1. N$_2$H$_4$* + F* → NH$_2$NH* + HF* on Pt(111): optB88-vdW//rev-vdW-DF2 (remark: not checked against measurements) ΔE of reaction with adsorbates at infinite separation -0.42 eV
2. dissociation of adsorbed CH$_2$ into adsorbed CH and H on Ir(100): r2SCAN+rVV10//rev-vdW-DF2 (remark: not checked against measurements) ΔE of reaction with adsorbates at infinite separation -0.95 eV
3. the reaction H2* → 2 H* on Rh(111) precovered with 7.9 NH per nm², 1.01 nm² cell: optB88-vdW//rev-vdW-DF2 (remark: not checked against measurements) ΔE of reaction with adsorbates at infinite separation 0.14 eV
4. HfF4(100) with one added HfF4 unit, ligand transfer F* + Hhfac → hfac* + HF, which hands hfac to the added Hf atom (originally bonded to 6 F), 1.52 nm² cell: r2SCAN+rVV10 (remark: not checked against measurements; the product has a lower form) reaction energy from the strongest-bound state located to the separated products 1.30 eV
5. Si$_3$N$_4$ (amorphous, surface NH$_2$: 4.3 nm⁻², surface NH: 4.3 nm⁻²), etch step (*N)SiF3 + HF(g) + H2O(g) → *NH + H2O(g) + SiF4(g) (HF breaking the last Si-N back bond, with H2O as the proton's relay; once the site has reacted with 2 HF), at the Si that starts bonded to F at 1.58, F at 1.58, F at 1.58 and N at 1.67 Å, whose 1.67 Å bond breaks, 1.16 nm² cell: RPBE//r2SCAN+rVV10 (remark: not checked against measurements; its edge-sharing tetrahedra may be unusually reactive; one patch of a glass that a learned potential made; one site of one small amorphous model; the surface is metastable, as it has a lower form) relative energy of the separated products (separated reactants = 0) -0.52 eV, reaction energy from separated reactants to adsorbed products -0.47 eV, ΔE$_{des}$ for removal of both gas-phase products -0.05 eV
6. *C$_2$H$_2$ → *CHC + *H on NiAl(100) (Al-terminated): RPBE//rev-vdW-DF2 (remark: not checked against measurements) ΔE of reaction with adsorbates at infinite separation 0.64 eV
7. C$_2$H$_5$ ligand loss (Al(Me-amd)(C$_2$H$_5$)* → Al(Me-amd)* + C$_2$H$_5$*) on RuAl(110) with mixed Al/Ru termination, Me-amd: N,N'-dimethylacetamidinate: RPBE//rev-vdW-DF2 (remark: this method puts whole depositions too far uphill) ΔE of reaction with adsorbates at infinite separation -0.46 eV
8. the reaction Ti(CH3CH(CH3)O)4* → Ti(CH3CH(CH3)O)3(CH3C(CH3)O)* + H* on Si-terminated C54-TiSi2(111): r2SCAN+rVV10//rev-vdW-DF2 (remark: this method puts whole depositions too far uphill) ΔE of reaction with adsorbates at infinite separation 0.70 eV
9. elementary step COOH* → CO$_2$* + H* on the Si-terminated (210) surface of HfSi (cell with b < c < a): optB88-vdW//rev-vdW-DF2 (remark: not checked against measurements) ΔE of reaction with adsorbates at infinite separation -0.73 eV
10. the reaction HCOOH* → CHOH* + O* on Mo(110) precovered with 2.7 N(CH3)2 per nm², 1.12 nm² cell: optB88-vdW//rev-vdW-DF2 (remark: not checked against measurements) ΔE of reaction with adsorbates at infinite separation -1.28 eV
11. adsorbate-free rutile SnO$_2$(110), etch step *OH + *OH → *O + H2O(g) (H2O forming from OH and a neighbouring OH; once the site has reacted with 2 HBr), 1.29 nm² cell: HSE06-D3(BJ)//r2SCAN+rVV10 (remark: not checked against measurements; sensitive to the slab's thickness; the initial surface may have a lower form) rxn energy (to sep. products) 2.45 eV, reaction energy to the adsorbed products, before desorption 1.69 eV
12. the reaction MoF6* + SiCl3* → MoF5* + SiCl3F* on Mo/Si-terminated tetragonal MoSi2(110): rev-vdW-DF2 (remark: this method puts whole depositions too far uphill) ΔE of reaction with adsorbates at infinite separation -2.19 eV
13. elementary step Co(PF$_3$)$_4$* → Co(PF$_3$)$_3$* + PF$_3$* on CoSi$_2$(110) with mixed Co/Si termination: r2SCAN+rVV10//rev-vdW-DF2 (remark: this method puts whole depositions too far uphill) ΔE of reaction with adsorbates at infinite separation -3.31 eV
14. hydroxylated α-cristobalite SiO$_2$(101) with 4.9 single silanols per nm², reaction O-V(NEtMe)3* → O-V(NEtMe)(NMeCHMe)* + HNEtMe (hydrogen transfer between ligands; following O-H* + V(NEtMe)4 → O-V(NEtMe)3* + HNEtMe; the grafted V is bonded to one O of the surface), 1.63 nm² cell: HSE06-D3(BJ)//r2SCAN+rVV10 (remark: not checked against measurements) net reaction energy to the desorbed, separated products 1.65 eV, reaction energy to separated products at the most favorable site found 1.53 eV, reaction energy to the adsorbed products, before desorption 0.76 eV, desorption energy of the volatile product 0.89 eV
15. CH$_3$N(ads) → CH$_3$(ads) + N(ads) on NiSi(010) (Ni/Si termination, b < a < c): rev-vdW-DF2 (remark: not checked against measurements) ΔE of reaction with adsorbates at infinite separation -0.40 eV
16. reaction tmeda* → CH3N(CH3)CH2CH2* + N(CH3)2* on Al-terminated Ni2Al3(10-11), tmeda: tetramethylethylenediamine: RPBE//rev-vdW-DF2 (remark: not checked against measurements) ΔE of reaction with adsorbates at infinite separation -2.12 eV
17. amorphous GeSe2, reaction Se-Se + HCl → Se-Cl + H-Se of one molecule with one Se-Se bond, lowest found in a search over such bonds: PBE0-D3(BJ) on r2SCAN+rVV10 geometries (remark: the same calculation in r2SCAN+rVV10 missed its lab check on reaction energies; a learned potential made the glass; the attacked bond doesn't fully break) E(product) − E(empty glass) − E(free molecule) 0.17 eV
18. reaction Ta((CH3)3CN)(N(CH3)2)3(NH3)* → Ta((CH3)3CN)(N(CH3)2)2(NH3)* + N(CH3)2* on N-terminated ε-TaN(10-11): optB88-vdW//rev-vdW-DF2 (remark: this method puts whole depositions too far uphill; a pose with a barely broken bond is lower) ΔE of reaction with adsorbates at infinite separation -2.19 eV
19. dissociation of adsorbed CH$_2$ into CH* and H* on Al-terminated ZrAl$_3$(110) (D0₂₃ structure): rev-vdW-DF2 (remark: not checked against measurements) ΔE of reaction with adsorbates at infinite separation 0.40 eV
20. reaction PH* → H* + P* on Al/Cu-terminated η2-CuAl(001) (axes b < c < a): optB88-vdW//rev-vdW-DF2 (remark: not checked against measurements) ΔE of reaction with adsorbates at infinite separation -0.53 eV
21. bond-breaking step CH$_3$OH* → CH$_3$O* + hydrogen adatom on ruthenium (0001) with a preadsorbed CH$_2$CHCH$_2$ density of 2.9 nm⁻², 1.02 nm² cell: rev-vdW-DF2 (remark: not checked against measurements) ΔE of reaction with adsorbates at infinite separation -0.75 eV
22. amorphous-phase CaMgSi$_2$O$_6$, reaction Ca-O + H2 → Ca-H + H-O of one molecule with one Ca-O bond, mean over 3 typical bonds: rev-vdW-DF2 on r2SCAN+rVV10 geometries (remark: the same calculation in r2SCAN+rVV10 missed its lab check on reaction energies; a learned potential made the glass; the search is unsure in glasses with a metal; many such bonds gave no path; at some sites the attacked bond doesn't fully break; at some sites it includes a lasting rearrangement of the glass) E(product) − E(empty glass) − E(free molecule) 2.20 eV
23. reaction Cu(cyclo[CCHCHCHCH])* → Cu* + cyclo[CCHCHCHCH]* on Al/Cu-terminated θ-CuAl2(101): r2SCAN+rVV10//rev-vdW-DF2 (remark: this method puts whole depositions too far uphill) ΔE of reaction with adsorbates at infinite separation -0.09 eV
24. reaction cyclo[CCCHCHCHCH]* → cyclo[CCCCHCHCH]* + H* on Si-terminated tetragonal WSi2(112) precovered with 14.5 Si per nm², 1.24 nm² cell: r2SCAN+rVV10//rev-vdW-DF2 (remark: not checked against measurements; the surface itself rearranges; an adsorbed state may be short-lived; the layer rearranges into a lower form than its reference; the search may have missed a lower arrangement of the layer) ΔE of reaction with adsorbates at infinite separation 0.17 eV